[RPBE] F at the (11-24)[1-100] symmetric tilt grain boundary in hcp Ru, 1.55 solute atoms per nm² (remark: the same calculation in r2SCAN missed its lab check): segregation energy at the most favorable segregation site, referenced to the lowest-energy bulk Ru site (negative means segregation is favorable) = -1.76 eV